Calculated properties

At the r²SCAN level, an O atom (bonded to 1 In and 2 Zn at 1.89 to 2.09 Å) in amorphous InGaZnO₄ cooled from the melt at 3 K/ps (defect-free, quenched sample 1) (remark: such values missed their lab check; a learned potential made the glass) shows a C_Q(¹⁷O) of 3.49 MHz and an asymmetry parameter η of the electric field gradient tensor of 0.31.

At the rev-vdW-DF2 level, the dissociation of adsorbed CH₃C(CH₃)NCCHN into adsorbed CH₃C(CH₂)NCCHN and H on the Co/Si-terminated CoSi(100) surface (remark: this method missed its lab check) shows an activation energy (Ea) relative to the adsorbed reactant state of 0.58 eV.

At the r²SCAN+rVV10 level, the reaction La-O + H2O → La-OH + H-O of one molecule with one La-O bond in La₂Si₂O₇ in non-crystalline form (at one 2.36 Å bond picked for a low product, with the attacked La bonded to 7 O, and the leaving O to 3 La at angles of 109° and 110° to the bond) (remark: a learned potential made the glass; other bonds change too; the molecule falls apart with no barrier; the attacked bond doesn't fully break) shows a zero-point energy correction to the reaction energy (relative to the free gas and the empty glass) of 0.09 eV.

At the scalar-relativistic MP2 level, an isolated neutral Te–Lu atom pair (lowest electronic state found, relative to the separate atoms) (remark: not checked against measurements) shows a pair potential V(r) at r = 2 Å of 1.040 eV, a pair potential V(r) at r = 2.2 Å of -2.384 eV and a pair potential V(r) at r = 2.4 Å of -3.731 eV.

According to r²SCAN+rVV10, an O atom (in C2F3O2; bonded to C, and to Zr of the surface; one of 2 alike) of the adsorbed product of the step OH* + CF3COOH → O2CCF3* + H2O on OH-terminated m-ZrO₂(1̄11) (4.5 bridging OH nm⁻²) (coverage 0.75 per nm²) (remark: the product may have lower forms) has a length of the O–C bond of 1.26 angstrom, an O–Zr bond length to the surface of 2.27 angstrom and a height relative to the topmost heavy atom of the surface before adsorption of 0.4 angstrom.

According to ωB97M-V//ωB97X-D3(BJ), the gas-phase dissociation SiEtF⁺ → SiF + C2H5⁺ (remark: not checked against measurements) has a dissociation energy at 0 K of 2.55 eV.

According to r²SCAN, a Ga atom (bonded to 4 O; 3.57 Å from the defect) at interstitial H (charge -1; as a hydroxyl; nearest metals Zn at 2.5 Å, Zn at 2.6 Å, Zn at 2.7 Å, Zn at 3.0 Å and Zn at 3.0 Å) in non-crystalline Ga-Zn oxide of metal composition Ga:Zn = 1:5 (remark: not checked against measurements; a learned potential made the glass; it may ionize in a larger cell; metals trap two of the electrons, and in HSE06 such forms are almost never as stable as charge +1; without the cell's charged background, about 0.2 eV higher per unit of positive charge; with the core hole its sign may differ) has an initial-state Ga 1s core-level binding energy shift relative to the Ga average in the defect-free film of -0.17 eV and an initial-state gallium 1s core-electron binding energy minus that of the same atom without the defect of 0.07 eV.

At the transition-state theory on r²SCAN+rVV10 level, the reaction SiMe3(OMe) → SiMe3* + OMe* (SiMe3(OMe) = methoxytrimethylsilane) on bare W(110) (1.13 nm² cell, gas at 10 Pa) (remark: this method missed its lab check on sticking probabilities; with estimated vibrations) shows a log10 of the forward prefactor in s⁻¹ at 250 °C, with the adsorbed state as the initial state of 10.9 and a log10 of the first-order rate constant for reaction of the adsorbed species, in s⁻¹, at 250 °C of 7.9.

According to r²SCAN ΔSCF on r²SCAN+rVV10 geometries, a C atom (in C2H5; bonded to 3 H and C) of reacted ZnEt2 (split into C2H5Zn (on Ni and Si) and C2H5 (on Si)) on clean NiSi(010) (Pnma setting, b the shortest axis) (coverage 0.44 per nm²) (remark: not checked against measurements; the thin slab distorts; the surface is metastable, as it has a lower form; other products may be lower) has a C 1s core-level shift vs. C bonded to 3 H and C in gaseous DEZ (adsorbate-free surface work function added) of -1.37 eV, an initial-state part of the C 1s shift (relative to C bonded to 3 H and C in gaseous ZnEt2, after adding the adsorbate-free surface's work function) of 0.73 eV and a final-state (screening) part of the C 1s shift (relative to C bonded to 3 H and C in gaseous ZnEt2, after adding the adsorbate-free surface's work function) of -2.10 eV.

According to r²SCAN-D4/SMD//B3LYP-D4, the aqueous cleavage of the Hf-O bond of Hf(OH)3-OTi(OH)3 (a cluster model of doped or mixed HfO2) by HF with H3O⁺ (3 further explicit waters, etchant at 1 mol/L, its parts already together, a path on which the metal first binds the new group) (remark: this method missed its lab check; includes the metal's uptake of water; the metal may hold too few waters; forms with a further bridge, which can be much lower, were left out) has a Gibbs free energy of the reactant complex relative to the separated reactants at 25 °C of -86.7 kJ/mol, a Gibbs free energy of the first transition state (Hf-F bond formation) relative to the separated reactants at 25 °C of -46.9 kJ/mol, a G(first intermediate) − G(separated reactants) at 25 °C (intermediate with the bond intact and a new non-water group on the metal) of -118.9 kJ/mol, a ΔG(IM2) relative to isolated reactants (bond unbroken, new metal-bound group other than H₂O, T = 25 °C) of -71.9 kJ/mol and a relative Gibbs energy of the post-reaction complex (25 °C, separated reactants as zero) of -80.9 kJ/mol.

At the r²SCAN level, chlorine diffusing interstitially in intermetallic ScAl (space group No. 221) (at the highest saddle for diffusion in three dimensions, Cl next to 1 Al and 2 Sc, host Al displaced off the lattice sites) shows a d_min(Cl-Al) of 2.19 angstrom, a d_min(Cl-Sc) of 2.42 angstrom, an off-center displacement of Cl from the vacancy at the nearest ideal Al site of 1.11 angstrom and a Cl hop length of 2.38 angstrom.

At the rev-vdW-DF2//r²SCAN+rVV10 level, the reaction [C4H12NSi]* + Ru(dmbd)(CO)3 → [C4H12NSi]Ru(dmbd)(CO)2* + CO (Ru(dmbd)(CO)3 = tricarbonyl(2,3-dimethylbutadiene)ruthenium) at a full inhibitor layer of bis(dimethylamino)dimethylsilane (bound by SiMe2(NMe2)2 + H* → SiC4H12N* + C2H7N; 2.1 per nm²) on amorphous SiO₂ film surface with an areal OH density of 4.1/nm² (1.45 nm² cell) (remark: not checked against measurements; one patch of a glass that a learned potential made; the slab has a lower form) shows a ΔE_rxn (separated reactants → adsorbed products) of 0.58 eV and an overall energy change of reaction from isolated reactants to isolated products of 0.74 eV.

According to PBEsol ΔSCF on r²SCAN geometries, a Si atom (bonded to 4 O at 1.61 to 1.68 Å; 4.5 Å into the amorphous SiO2 from the electrode's outer plane) in a stack of amorphous SiO2 between Mo(110) electrodes with 1.8 more O per nm² (remark: atoms' shifts narrowly missed their lab check; one small model of the interface; the stack has a lower, rebuilt form; the oxide's binding energies are probably too high) has a Si 2p CEBE (zero at EF, scale calibrated to one measured line) of 103.45 eV.

According to HSE06 (partly with r²SCAN force constants) + T-matrix and Boltzmann transport, Na on Si's site in beta-Si3N4 (space group P63/m) (charge -3, no free-carrier scattering, 1e20 defects/cm³, averaged over directions) (remark: the same calculation in r2SCAN missed its lab check on dopants that give free carriers; the defect's scattering is probably a little low; this method makes the pure crystal's conductivity far too high) has a lattice contribution to the thermal conductivity at 200 K of 88.7 W/m-K, a lattice contribution to the thermal conductivity at 400 K of 53.1 W/m-K and a lattice contribution to the thermal conductivity at 600 K of 40.0 W/m-K.

According to HSE, interstitial hydrogen in amorphous indium gallium zinc oxide (In:Ga:Zn = 1:4:1) (174-atom sample no. 4) (remark: a learned potential made the glass; not checked against measurements; the RPA puts such levels lower in energy) has a conduction band minimum minus the (+1/-1) transition level from the lowest formation energy over sites in each charge state (only the hydride included for -1) of -0.82 eV and a (+1/-1) charge transition level below the conduction band minimum, between the most stable site of each charge state of -0.33 eV.

At the r²SCAN level, interstitial O paired with Si substituting for Al in Al (space group No. 225) (108-site supercell, 4.41 Å apart, sharing 1 host neighbour, O beside 4 Al) shows a d_min(O-Al) of 1.87 angstrom.

According to harmonic transition-state theory on r²SCAN+rVV10//rev-vdW-DF2, the reaction CHNH* → CH* + NH* on Si-terminated MnP-type RhSi(011) (axes b < a < c) (remark: the same calculation in rev-vdW-DF2 missed its lab check on barriers) has a log10 of the forward rate constant in s⁻¹ at 200 °C of -6.0, a log10 of the forward rate constant in s⁻¹ at 300 °C of -2.6, a log10 of the forward rate constant in s⁻¹ at 400 °C of -0.3 and a log10 of the reverse rate constant in s⁻¹ at 300 °C, per site at unit coverages of 8.0.

At the rev-vdW-DF2 level, Ni(CH3CH(CH3)NCHCNCH(CH3)CH3) adsorbed on Si-terminated NiSi2(111) (remark: this method missed its lab check) shows a formation energy relative to Ni(s), CH₄(g), NH₃(g) and H₂(g) of 6.36 eV.

At the optB88-vdW//r²SCAN+rVV10 level, the reaction O-H* + AlMe2(OiPr) → O-AlMe(OiPr)* + CH4 (AlMe2(OiPr) = isopropoxodimethylaluminium) on amorphous HfO₂ film surface with an areal OH density of 6.7/nm² (1.19 nm² cell) (remark: not checked against measurements; one patch of a glass that a learned potential made) shows a ΔE_rxn (separated reactants → adsorbed products) of -3.44 eV, an overall energy change of reaction from isolated reactants to isolated products of -3.11 eV, an overall reaction energy, separated reactants to separated products (annealed surface) of -3.41 eV and a desorption energy E_des of the gas-phase product of 0.33 eV.

According to rev-vdW-DF2, adsorbed SiCl₃ on bare Cu(111) (coverage 1.14 per nm², intact) has a closest bonding distance of adsorbate Si to surface Cu of 2.26 angstrom.

According to ωB97M-V//ωB97X-D3(BJ), the gas-phase dissociative electron attachment e⁻ + ZnEt(CF3) → ZnEt⁻ + CF3 (remark: not checked against measurements) has a reaction threshold energy from thermochemistry at 0 K of 2.46 eV.

At the r²SCAN level, a Ga atom (neighbours O at 1.80, 1.86 and 1.89 Å; H at 1.62 Å; nearest metal Ga at 2.83 Å; 1.62 Å from the defect) at an O vacancy holding one H (charge -1; as H on metal; the missing O was bonded to 1 In and 2 Ga; nearest metals Ga at 1.9 Å, Ga at 2.0 Å, In at 2.2 Å, In at 3.1 Å and Ga at 3.2 Å) in non-crystalline In-Ga oxide of metal composition In:Ga = 1:1 (remark: such values missed their lab check; a learned potential made the glass; it may ionize in a larger cell; metals trap two of the electrons, and in HSE06 such forms are almost never as stable as charge +1) shows a ⁷¹Ga NMR quadrupolar coupling parameter C_Q of -20.3 MHz and an asymmetry parameter η of the electric field gradient tensor of 0.71.

According to GGA-PBEsol, anti-site disordering in tantalum silicide (Ta₂Si) (space group No. 140) (long-range order parameter 0.74, where 1 is ordered and 0 random) has a typical spacing from one silicon atom to the closest other silicon atom of 2.50 angstrom, a typical separation of Si from its nearest Ta neighbour of 2.58 angstrom and a typical spacing from one tantalum atom to the closest other tantalum atom of 2.78 angstrom.

At the r²SCAN + T-matrix and Boltzmann transport level, interstitial Na in diamond-cubic Ge (space group Fd-3m) (charge +1, no free-carrier scattering, 1e20 defects/cm³, 300 K, relaxation-time approximation) (remark: this method missed its lab check on dopants that give free carriers) shows a 50% accumulation frequency of the lattice thermal conductivity of 1.3 THz and a phonon mean free path Λ corresponding to a normalized cumulative thermal conductivity of 50% of 600 nm.